Computed values

Within r²SCAN, the (As_Si–N_i) defect complex in diamond cubic silicon (net magnetization 0 μB (q = +2), 1 μB (q = +1)) (remark: one charge is never the lowest (negative U); the pair isn't bound at some charges; one charge would lose its carrier to a band; such values missed their lab check) is found to have a photoluminescence linewidth at 0 K for recombination of a conduction-band electron with the defect in charge state +2 of 0.07 eV.

Within LAK on r²SCAN geometries, an O vacancy holding one H (charge 0; as H on metal; the missing O was bonded to 1 In and 2 Zn; nearest metals Zn at 1.5 Å, Zn at 2.2 Å, In at 2.3 Å, Ga at 3.0 Å and Zn at 3.4 Å) in amorphous InGaZnO4 of low density (5.53 g/cm³) (remark: not checked against measurements; a learned potential made the glass; it may ionize in a larger cell; this form is never the stable one in HSE06) is found to have an RMS field spread σ_B of the whole In, Ga and H EPR hyperfine pattern about its center of gravity of 57.8 mT, a standard deviation of the complete electron paramagnetic resonance line shape from hyperfine coupling to all indium, gallium and hydrogen nuclei but the single largest contributor of 5.3 mT and a spin participation ratio (as a fraction of a cell of about 170 atoms) of 0.048.